According to r²SCAN, CuHfPdPt in I-4m2 has an average volume per atom of 15 A^3/atom.
At the r²SCAN level, AlAuCa in Pnma shows an ε′(633 nm) of -3.6 and an ε_2 at 633 nm of 12.